DFT results

At the r2SCAN + T-matrix and Boltzmann transport level, Se on C's site in 4H-SiC (P63mc) (4H polytype, hexagonal (h) C site, charge +2, no free-carrier scattering, 1e20 defects/cm³, averaged over directions) (remark: this method missed its lab check on dopants that give free carriers; the defect's scattering is probably a little low) shows a κ_lat at 300 K with the defect modeled as a pure force-constant perturbation of 314 W m-1 K-1.
At the PBEsol (partly with r2SCAN force constants) + T-matrix and Boltzmann transport level, an Al-on-Sn substitution (AlSn) in cassiterite (stannic oxide) (charge state -1, free-carrier scattering neglected, defect concentration 1 × 10²⁰ cm⁻³, directionally averaged) (remark: the same calculation in r2SCAN missed its lab check on dopants that give free carriers; the defect's scattering is probably a little low) shows a κ_lat at 300 K with the defect modeled as a pure force-constant perturbation of 33.3 W m-1 K-1.